DFT results

Within Stillinger-Weber (force field), HgCd₂Se₃ in Cc, #9 ((001) plane strained biaxially by +0.75%) (remark: without LO-TO splitting) is found to have a highest Γ-point phonon frequency of 248 cm⁻¹.

Within r2SCAN, W₄TaMo in Cmmm, #65 is found to have an electron-phonon interaction constant lambda of 0.210 and an average distance an electron travels between collisions at room temperature of 22.26 nm.

Within PET-OMAD-S (machine-learned potential), ZnGaInO₄ in R3m, #160 ([0001], [112̄0] shear strain component = +1.5%) is found to have an energy difference ΔE with respect to the unstrained lattice of 0.475 meV atom⁻¹ and a shearing stress (τ) of 0.882 GPa.

Within LDA, ordered CaGa₀.₅Al₀.₅ in Cmcm, #63 is found to have an electronic DOS in a window of about ±0.2 eV centered on the Fermi energy of 0.658 states/eV per atom.

Within PBEsol, TaTi₂B₆ in P6/mmm, #191 is found to have a heat of formation of -1.0 eV atom⁻¹.

Within HSE06, SnCa₂Se₂S in Imm2, #44 ((001) plane strained biaxially by +0.75%) is found to have a theoretical smallest valence-to-conduction band gap at the same k-point of 1.844 eV.

Within LDA, AlNb₃ in P4/mmm, #123 is found to have a cell volume per atom of 17 Å³ per atom.

ordered Cd₀.₇₅Zn₀.₂₅Te₀.₇₅S₀.₂₅ in Pmm2, #25 (+2% uniaxial strain parallel to [001]) was studied in WC, where its theoretical smallest valence-to-conduction band gap at the same k-point equals 0.235 eV.